## a rearranged form of bare C54-TiSi2(001), after adsorbing 0.6 Cl per nm², 1.57 nm² cell
RPBE//r²SCAN+rVV10 results
remark: a rebuilt layer, which a real surface needn't reach
work function: 4.40 eV
change in work function from the unmodified surface: 0.10 eV

## one Ta atom on free-standing monolayer 1H-WS2 with a vacancy of one W and three of its S neighbours (cut from the upper face), at the transition state for passing through
r²SCAN+rVV10 results
height above the sheet's mid-plane: 0.27 Å
Bader charge of Ta: 1.41 e
Hirshfeld moment of Ta: 0.10 μB
net spin moment: 1 μB
shortest Ta-S distance: 2.42 Å
shortest Ta-W distance: 2.70 Å

## H₂O on the Si-terminated (111) surface of NiSi₂
optB88-vdW//rev-vdW-DF2 results
remark: the same calculation in rev-vdW-DF2 missed its lab check on binding energies
harmonic free energy of adsorption at 10 Pa (200 °C): 0.81 eV
harmonic free energy of adsorption at 10 Pa (300 °C): 1.01 eV
harmonic free energy of adsorption at 10 Pa (400 °C): 1.22 eV

## amorphous In-Ga-Zn oxide (In:Ga:Zn = 3:1:2), H atom (of a hydroxyl; nearest O at 0.981 and 2.01 Å; its O has In at 2.17 Å (which has 6 O), In at 2.19 Å (5 O)) at interstitial H (charge -1; as a hydroxyl; nearest metals In at 2.6 Å, In at 2.7 Å, In at 3.0 Å, In at 3.0 Å and In at 3.1 Å)
r2SCAN results
remark: such values missed their lab check, which had only other elements; a learned potential made the glass; the structure isn't a minimum in HSE06; it may ionize in a larger cell; metals trap two of the electrons, and in HSE06 such forms are almost never as stable as charge +1; includes a lasting rearrangement of the glass
quadrupole coupling C_Q of ²H: 0.250 MHz
field-gradient asymmetry η: 0.03

## Ta at the coincidence boundary between Mo (110) and 3C-SiC (111) terminated by Si, substitutional at the Mo site under greatest compression, 0.84 nm² per solute, 6:5 supercell matching, rotation 19.5°, in-plane strain in SiC of 2.3% and 0.2%
r2SCAN results
remark: not checked against measurements; an idealized interface, with no sites tried inside the SiC
segregation energy from a substitutional site in bulk Mo (negative if bound): 0.18 eV

## the reaction SiHF* → SiH* + F* on Ru(0001)
RPBE//rev-vdW-DF2 results
remark: a bond is so stretched that an adsorbate may be little more than its pieces; the barrier may be far too high, as the path may not begin at the reactant's lowest pose
activation barrier from the adsorbed reactant: 1.58 eV

## ZrO₂:Ca (Pca2₁, 3.12% cation-site substitution, 1.56% of O sites vacant for charge balance), (111) thin film under 0% biaxial strain, one quasirandom Zr₃₁CaO₆₃ supercell
r²SCAN+rVV10 results
effective coordination number of Ca: 6.0
mean bond length of Ca: 2.301 Å
effective coordination number of Zr: 6.7
mean bond length of Zr: 2.143 Å
effective coordination number of O: 3.4
mean bond length of O: 2.145 Å

## (Al_Hf, V_O) defect pair at the 180° domain wall parallel to (010) in the polar orthorhombic Pca2₁ phase of Hf₀.₅Zr₀.₅O₂, tetragonal pattern maintained, in-register polar layers, cation planes alternating along the c axis, defect charge +1, sites (0, 0, 0) and (-0.25, -0.25, 0.25) in nonpolar parent coordinates, O site with CN = 3, DW area per defect 53 Å²
PBEsol on r²SCAN+rVV10 geometries results
remark: not checked against measurements; uncorrected for its images' field, which can attract the wall
size of its energy difference between the two domains: 0.072 eV

## Si(OEt)4 adsorbed on bare Ge(100), with buckled dimers (p(2×2)), associative (non-dissociative) adsorption at 0.78 nm⁻²
ωB97M-V//r²SCAN+rVV10 results
remark: the same calculation in r2SCAN+rVV10 missed its lab check
adsorption energy (negative if bound): -1.56 eV

## one Ir atom on free-standing monolayer 1H-WSe2 with a vacancy of one W and three of its Se neighbours (cut from the upper face)
RPBE on r²SCAN+rVV10 geometries results
remark: not checked against measurements; leaving the opening costs more; this method shows no barrier at that structure
barrier to pass through the sheet from where it lands (from above): -0.05 eV

## bare RuAl(110), C atom (in C14H17Ru; bonded to 2 C and Ru, and to Ru of the surface) of reacted Ru(EtCp)2 (split into C14H17Ru (on Al and Ru) and H (on Ru)), coverage 1.00 per nm²
r²SCAN on r²SCAN+rVV10 geometries results
remark: other products may be lower
Bader charge of C (ground state): -0.28 e
Bader charge of C (with the core hole, counting its charge): -1.14 e
adsorbate's gain of Bader electrons with the core hole (which overstates the charge transfer): 0.89

## product complex of the gas-phase ligand exchange IrCp(CO)2 + Al(CH3)3 → Ir(CH3)(CO)2 + Al(CH3)2Cp, spin singlet
ωB97X-D3(BJ) results
Al-C distance (bond that the reaction forms): 2.33 Å
Al-C Mayer bond order (bond that the reaction forms): 0.70